Calculations on the band of the rock of CH3 bonded to Si (mixed with the antisymmetric Si-C stretch of CH3 bonded to Si; the 2nd highest in wavenumber of 3 such; 2 modes per cell) at the reacting site after the step SiMe3(NMe2) → SiMe3* + NMe2* on bare α-quartz SiO2(0001), closed by siloxane bridges (1.4 nm² cell) with PBEsol (remark: not checked against measurements; the product may have lower forms; rough, from few k-points) yield an infrared intensity (per cell, summed over both in-plane directions) of 68 km/mol.